Calculations on a polar o-phase (Pca21) Hf$_{0.5}$Zr$_{0.5}$O$_2$ (111) film with 5 layers of metal ions and vacuum on both sides (polar axis c, Hf and Zr in alternate planes, at -3% biaxial strain, with 1 × (OH⁻ added on the positive face and H⁺ added on the negative face) per 43 Å² cell) with r2SCAN+rVV10 (remark: not checked against measurements) yield an in-plane stress along the cell's 6.93 Å edge (of the equally strained bulk crystal, positive if tensile) of -12.90 GPa, an in-plane stress perpendicular to the cell's 6.93 Å edge (of the equally strained bulk crystal, positive if tensile) of -14.96 GPa, an in-plane shear stress magnitude along the cell's 6.93 Å edge (of the equally strained bulk crystal) of 1.14 GPa, a surface stress along the cell's 6.93 Å edge (positive if tensile) of 6.14 N/m, a surface stress perpendicular to the cell's 6.93 Å edge (positive if tensile) of 3.30 N/m and a magnitude of the shear surface stress along the cell's 6.93 Å edge of 0.16 N/m.